First-principles data

the reaction Ni(acac)2(g) + 6 HCOOH(g) → Ni(s) + 16 CO(g) + 13 H2(g), acac: acetylacetonate
functional: optB88-vdW//rev-vdW-DF2
remark: this method missed its lab check, putting depositions too far uphill
reaction energy (electronic): 19.89 eV
Gibbs free energy change at 200 °C for gaseous reactants and products each at 1 bar: 1.69 eV
Gibbs free energy change at 300 °C for gaseous reactants and products each at 1 bar: -1.37 eV
Gibbs free energy change at 400 °C for gaseous reactants and products each at 1 bar: -4.45 eV

CH3CH(CH3)CH3* → CH3CH(CH2)CH3* + H* on the Al-terminated D0₂₃ ZrAl3(110) surface
functional: optB88-vdW//rev-vdW-DF2
remark: not checked against measurements
ΔE of reaction with adsorbates at infinite separation: 0.19 eV

Si(111) surface with each topmost Si atom capped by a single OH, etch step (*Si)3Si(OH) + HF(g) → (*Si)2SiF(OH) + *SiH (HF breaking the Si-Si back bond), supercell cross-section 1.15 nm²
functional: r2SCAN+rVV10
remark: this method missed its lab check on barriers
intrinsic activation barrier (referenced to the adsorbed reactants): 1.77 eV
saddle-point energy relative to the separated-reactant asymptote: 0.95 eV
reverse barrier height: 1.77 eV

pristine palladium (111) substrate, N atom (in C6H18N3Ti; bonded to 2 C and Ti) of the adsorbed product of the step Ti(NMe2)4 → Ti(NMe2)3* + NMe2*, coverage 0.95 × 10¹⁴ cm⁻²
functional: RPBE ΔSCF on r2SCAN+rVV10 geometries
remark: its lab check passed, but had no case like this; the product may have lower forms
N 1s BE (vs. E_F, one-point calibration to experiment): 397.74 eV

HfF3-NH2 + H3PO4 reaction in water (Hf–N cleavage, cluster model of an oxidized Hf nitride surface), 3 extra explicit H2O, [etchant] = 1 M, incoming ligand coordinates to the metal first
functional: LC-ωPBE-D3(BJ)/SMD//B3LYP-D4
remark: this method missed its lab check; includes the metal's uptake of water; the metal may hold too few waters
Gibbs free energy of association of the separated reactants into the reactant complex at 25 °C: -158.9 kJ mol⁻¹
Gibbs free energy of the first transition state (Hf-O bond formation) relative to the separated reactants at 25 °C: -131.7 kJ mol⁻¹
G(intermediate) − G(separated reactants) at 25 °C (bond intact, new non-aqua ligand on the metal): -195.6 kJ mol⁻¹
Gibbs energy at 25 °C of the second transition state, where the hafnium–nitrogen bond breaks, referenced to infinitely separated reactants: -139.9 kJ mol⁻¹
Gibbs free energy change from the separated reactants to the product complex at 25 °C: -213.8 kJ mol⁻¹

reaction of [WO(OH)3(H2O)2] with H3PO4 in water to give [WO(H2PO4)(OH)2(H2O)2] and H2O, ligand, in any protonation state: phosphate
functional: ωB97M-V/C-PCM//B3LYP-D4 with no outer waters
remark: not checked against measurements, and ωB97M-V/SMD's mean absolute error on binding constants is 9.3 log units
logarithmic equilibrium constant log K at 25 °C: 7.2

Cl⁺ fragment ion production via e⁻ + ZrCl4(PH3) → ZrCl3(PH3) + Cl⁺ + 2e⁻ in the gas phase
functional: CCSD(T)//ωB97X-D3(BJ)
remark: not checked against measurements
thermodynamic energy threshold E_thr at 0 K: 17.63 eV

monoclinic Ga2O3, chromium substituting for gallium (CrGa), octahedral Ga site, charge state +1, 2 unpaired electrons, no free-carrier scattering, 1×10²⁰ cm⁻³, direction-averaged
functional: PBEsol (partly with r2SCAN force constants) + T-matrix and Boltzmann transport
remark: the same calculation in r2SCAN missed its lab check on dopants that give free carriers; leaves out scattering by the defect's spin or reorientation; the change in the bonds probably reaches beyond the atoms calculated; sensitive to a small gap between the defect's levels
LTC at 300 K with the defect modelled solely by its mass difference ΔM: 16.9 W m⁻¹ K⁻¹

h-BN (P6_3/mmc, no. 194), complex formed by a boron-on-nitrogen antisite defect and the hydrogen interstitial (B_{N}–H_{i}), experimental lattice constants, q = +1
functional: r2SCAN
⟨q_Bader⟩ over 2 N atoms at 2.8 Å from the defect centre: -2.20 e
⟨q_Bader⟩ over 2 B atoms at 2.9 Å from the defect centre: 2.23 e
Bader charge of one N atom 2.9 Å from the defect center: -2.20 e
⟨q_Bader⟩ over 2 N atoms at 3.0 Å from the defect centre: -2.17 e
⟨q_Bader⟩ over 2 B atoms at 3.3 Å from the defect centre: 2.22 e
Bader charge of one B atom 3.4 Å from the defect center: 2.22 e

sapphire (Al2O3), complex formed by yttrium substituting for aluminum and zinc substituting for aluminum (YAl–ZnAl), charge +2, spin 3/2, about C1 symmetry, nucleus: O with 2 Al at 1.89 to 1.90 Å, 1 Zn at 2.05 Å and 1 Y at 2.12 Å, 2.61 Å from the atom with the most spin
functional: r2SCAN on HSE06 geometries
remark: the ground state is unsure
N↑ − N↓ in the atom's Voronoi cell: 0.234 electrons

two-dimensional WS2 monolayer, one impact of a neutral 25 eV Ar atom, at normal incidence onto a 0 K slab, trajectory passing 1.08 Å from S at the top and 1.12 Å from W 1.6 Å lower, depths measured from the host's highest atom, positive downward, negative above
functional: r2SCAN molecular dynamics
remark: one trajectory, not a mean
distance between the projectile and the closest atom at time 1.2 fs: 3.73 Å
distance between the projectile and the closest atom at time 7.1 fs: 3.11 Å
distance between the projectile and the closest atom at time 13 fs: 2.52 Å
distance between the projectile and the closest atom at time 19.2 fs: 2.01 Å
distance between the projectile and the closest atom at time 26.5 fs: 1.76 Å
distance between the projectile and the closest atom at time 39.2 fs: 2.00 Å

Pd in place of one Ti atom 3.1 Å below the Si/Ti-terminated TiSi(210) surface, axes b < c < a
functional: rev-vdW-DF2
remark: this method missed its lab check on pure metals
reaction energy ΔE for host + Pd(s) → Pd-substituted host + Ti(s): 1.58 eV
energy of the impurity at this site relative to the same kind of site 5.1 Å deep (negative means more stable here): -0.15 eV